Computed values

2H-MoTe$_2$, -1% uniaxial strain along [1-100]; rVV10; strain energy E$_s$: 0.863 meV/atom; applied uniaxial stress (σ > 0 for tension): -1.049 GPa
zinc-blende ZnS (F-43m), +2% biaxial strain in the (110) plane; MS-PBEl; strain energy E$_s$: 8.582 meV/atom; average in-plane stress (tensile positive): 3.185 GPa
Zn$_3$CdSe$_2$Te$_2$ (R3m, No. 160), +2.25% uniaxial strain along [11-20]; N12; strain energy E$_s$: 2.087 meV/atom; applied uniaxial stress (σ > 0 for tension): 1.227 GPa
rock-salt SrO (Fm$\bar{3}$m, No. 225), -2.4% biaxial strain in the (110) plane; PET-OMAD-S (machine-learned potential); strain energy E$_s$: 11.30 meV/atom; average in-plane stress (tensile positive): -4.641 GPa
Y3Co2Ga (P4/mmm), -2.25% biaxial strain in the (001) plane, other dimensions held; HSE06 (remark: doubtful); strain energy E$_s$: 11.07 meV/atom
PtNi5 (P-6m2), +0.75% biaxial strain in the (0001) plane; PET-OMat-S (machine-learned potential); strain energy E$_s$: 1.590 meV/atom; average in-plane stress (tensile positive): 2.817 GPa
Ga2Al2PAs3 (Fmm2), -0.75% biaxial strain in the (001) plane; PET-OMat-S (machine-learned potential); strain energy E$_s$: 0.839 meV/atom; average in-plane stress (tensile positive): -0.809 GPa
SnCd$_2$GeP$_4$ (I$\bar{4}$, No. 82), +1.2% biaxial strain in the (100) plane; OFR2; strain energy E$_s$: 1.925 meV/atom; average in-plane stress (tensile positive): 1.087 GPa